Compound  Space group  Case  Functional  Result
monoclinic Fe$_3$Co$_7$  C2/m  (510) face  r2SCAN  WF 4.85 eV
rhombohedral titanium disulfide  R$\bar{3}$m  H$_\text{i}$ center  r2SCAN+rVV10, against HSE06's band edges  defect formation energy of interstitial hydrogen in the +1 charge state for E$_F$ at the top of the valence band 0.33 eV
cubic Ti$_2$TcIr  Fm$\bar{3}$m  (211) face  r2SCAN+rVV10  surface energy γ 3.45 J m-2
tetragonal CdIn$_2$GeAs$_4$  I$\bar{4}$2m  -  r2SCAN  D$_{calc}$ 5.52 g/cm3; energy relative to the most stable decomposition products 6 meV atom⁻¹; atomisation energy per atom 2.92 eV per atom